Simulation summary

Calculations on TaTiNb22 (space group C2/m) with HSE (remark: doubtful: it includes the strain energy of another functional's geometry) yield a mixing energy relative to TiNb₁₁ and TaNb₁₁ in the Cmmm structure of -0.647 meV/atom.